According to PBEsol, Na substituting for K (site 1 of 2) in K3LaBr6 (R-3) (1 in 12) has a theoretical widest gap near the Fermi level of 4.186 eV and a theoretical gap between filled and empty levels of 4.186 eV.
At the HSE06 level, neutral tungsten on the molybdenum site (WMo) (site 2 of 2) in monoclinic NbWMo2Se8 (Cm) (24-site supercell) shows a density of states within about 0.4 eV of the Fermi level of 0.235 states/eV per atom.
According to r2SCAN, orthorhombic HfRh3In2 (Cmmm) has a volume of 17 Å³ per atom.
At the PET-OMat-S+D3(BJ) (machine-learned potential) level, monoclinic HgIn2PbICl3 (Cm) shows a shear modulus (Hill average) of 8.09 GPa, a Young's modulus (Hill average) of 21.08 GPa, a highest zone-centre vibration of the computed cell of 181.5 cm⁻¹, an energy of mixing from HgIn2PbCl4 and HgIn2PbI4 in the C2/m structure of 2.814 meV/atom, a Poisson's ratio (Hill average) of 0.302 and a longitudinal speed of sound in a polycrystal of 2.215 km/s.
At the MACE-MPA-0 (machine-learned potential) level, tetragonal Zr5Se4 (I4/m) shows a volume of 22 Å³ per atom.
At the EAM (force field) level, trigonal Ta2Mo (P-3m1) shows a bulk modulus of 208 GPa.
At the PBEsol level, a neutral hydrogen interstitial defect (H_i) in tetragonal Fe2TlS2 (I4/mmm) (25-atom simulation cell, with respect to the elemental phases) shows a defect formation energy of 0.9 eV.
According to HSE06, Ir substituting for Ru in TaRuRh2 (P4/mmm) (1 in 8) has a density of states within about 0.4 eV of the Fermi level of 0.465 states/eV per atom.
At the HSE06 level, cadmium-site mercury (HgCd) in orthorhombic BaCaCdSb2 (Cmc21) (substituted fraction x = 1/6) (remark: doubtful: it includes the strain energy of another functional's geometry) shows a substitution energy of 0.3 eV.
At the rev-vdW-DF2 level, a (010) slab of Y6N5F (~10 Å thick ({110} of the parent cubic lattice), outermost Y replaced by In) shows a theoretical band gap of 0.0 eV.
At the PBEsol+D3 level, a 2D sheet of monoclinic In3Ga5Se4S4 (Pm) (number of layers: 1) (remark: doubtful) shows an ionization potential of 5.8 eV.
According to SevenNet-l3i5 (machine-learned potential), rhombohedral KOsF6 (11-20) (R-3) (film 3.8 angstroms in thickness) has a surface energy of 0.2 J/m².
According to MACE-MPA-0 (machine-learned potential), indium-site cadmium (CdIn) (11-fold site) in tetragonal CaPtIn5 (P4/mmm) (substituted fraction x = 1/20) has a substitution energy of 0.1 eV.
According to MS-B86bl, tetragonal Ti2PdSi2 (100) (P4/mbm) (film 9.3 angstroms in thickness) has a density of states within about 0.2 eV of the Fermi level of 0.763 states/eV per atom.
At the r2SCAN level, chromium-site cobalt (CoCr) in cubic ScMoCr4 (F-43m) (doped with 6.25% cobalt) shows a lattice constant a of 6.877 Å, a mean distance from the doped site to its 6 nearest neighbours of 2.450 Å and a change in volume per atom of -0.543 %.
At the PBEsol level, orthorhombic RbAuCdS2 (001) (Pcca) (film 10.4 angstroms in thickness) shows an electron affinity of 3.1 eV.